First-principles data

Compound & Space group & System & Method & Remark & Highest optical phonon frequency at Γ [cm⁻¹] \\
\hline
CdSbO2F & P21/m & - & SevenNet-l3i5+D3(BJ) (machine-learned potential) & without LO-TO splitting & 637 \\
tungsten disulfide & - & free-standing 2D crystal & DFT (PBEsol) & without LO-TO splitting & 438 \\
Sr$_{2}$Zn$_{2}$GeSn & #187 & - & PET-OMat-S (machine-learned potential) & without LO-TO splitting & 202 \\
HgCdSeTe & #156 & - & SevenNet-0 (machine-learned potential) & without LO-TO splitting & 153 \\
intermetallic Co$_{2}$AuAl$_{4}$ & #44 & - & DFT (PBEsol) & without LO-TO splitting & 409 \\
intermetallic PdAgSn$_{4}$ & #123 & - & PET-OMAD-S (machine-learned potential) & without LO-TO splitting & 151 \\
intermetallic Co$_{4}$AgRu$_{5}$ & #123 & - & PET-OMat-S (machine-learned potential) & without LO-TO splitting & 243 \\
Al$_{4}$B$_{2}$As$_{5}$Sb & #156 & - & DFT (PBEsol) & without LO-TO splitting & 648 \\
methane & #217 & at 0.5 GPa & vdW-DF & without LO-TO splitting & 3050 \\
MgCuS2 & P3m1 & - & PET-MAD-S 1.6 (machine-learned potential) & without LO-TO splitting & 369 \\
Be$_{2}$Cd$_{3}$SSe$_{4}$ & #44 & - & DFT (PBEsol) & without LO-TO splitting & 505 \\
barium strontium titanium sulfide BaSrTiS$_{4}$ & #107 & - & SevenNet-l3i5 (machine-learned potential) & without LO-TO splitting & 310 \\